Computed values

Calculations on a bilayer van der Waals heterostructure of MgBr2 on ZrSe2 in the antiparallel AbC BaC configuration (stacking sequence read from the bottom up, capital letters denote anions, lattice-matched by strain) with r2SCAN+rVV10 (remark: not checked against measurements) yield a theoretical energy gap of 0.86 eV.

Calculations on Mg and Zr co-doped wurtzite AlN (8.33% and 8.33% of cation sites, respectively) (biaxially strained (0%) (0001) film, single Al40Mg4Zr4N48 SQS, coherent polarization reversal through the layered hexagonal phase) with HSE06 on r2SCAN+rVV10 geometries yield a theoretical energy gap (at the transition state) of 2.73 eV.